Calculations on the (V_Te–V_Te) defect complex in CdTe (charge +2, atom: Te with 4 Cd at 2.78 to 2.92 Å, 4.6 Å from the defect) with r2SCAN ΔSCF (remark: such values missed their lab check, which had only other elements) yield a ΔBE(Te 3d) vs. defect-free bulk of 0.76 eV, an initial-state term of ΔE_B(Te 3d) (defective minus perfect crystal) of 0.76 eV and a final-state contribution to the Te 3d core-level shift relative to the perfect crystal of 0.00 eV.